DFT results

With GGA-PBEsol, we obtain for GeSiO4 (C2) a shortest bond length from Si to its first coordination sphere of 1.618 Å and a longest Si bond length in the first coordination shell of 1.629 Å.
Calculations on HfSnSi2O8 (Pm) with GGA-PBEsol yield a shortest bond length from Si to its first coordination sphere of 1.758 Å and a longest Si bond length in the first coordination shell of 1.906 Å.
With GGA-PBEsol, we obtain for TiSi2O6 (C2) a shortest bond length from Si to its first coordination sphere of 1.626 Å and a longest Si bond length in the first coordination shell of 1.630 Å.
With GGA-PBE, we obtain for ordered NiSi0.25Ge0.75 (Pm) a shortest bond length from Si to its first coordination sphere of 2.281 Å and a longest Si bond length in the first coordination shell of 2.456 Å.
With LDA, we obtain for Ge3Si7 (Cm) a shortest bond length from Si to its first coordination sphere of 2.336 Å and a longest Si bond length in the first coordination shell of 2.382 Å.
With GGA-PBEsol, we obtain for ordered Ge0.5625Si0.4375 (Pm) a shortest bond length from Si to its first coordination sphere of 2.352 Å and a longest Si bond length in the first coordination shell of 2.422 Å.
Calculations on PtTi3Si4 (Pm) with GGA-PBEsol yield a shortest bond length from Si to its first coordination sphere of 2.429 Å and a longest Si bond length in the first coordination shell of 2.777 Å.
With GGA-PBEsol, we obtain for GeSi2 (C2/m) a shortest bond length from Si to its first coordination sphere of 2.350 Å and a longest Si bond length in the first coordination shell of 2.409 Å.
With GGA-PBE, we obtain for NiPtGeSi (P21/m) a shortest bond length from Si to its first coordination sphere of 2.279 Å and a longest Si bond length in the first coordination shell of 2.488 Å.
Calculations on Ni3IrSi4 (Pm) with r²SCAN yield a shortest bond length from Si to its first coordination sphere of 2.265 Å and a longest Si bond length in the first coordination shell of 2.687 Å.
With GGA-PBEsol, we obtain for PtNi5Ge2Si4 (Pm) a shortest bond length from Si to its first coordination sphere of 2.283 Å and a longest Si bond length in the first coordination shell of 2.772 Å.
Calculations on Ge4Si3C (Cm) with r²SCAN yield a shortest bond length from Si to its first coordination sphere of 1.955 Å and a longest Si bond length in the first coordination shell of 2.413 Å.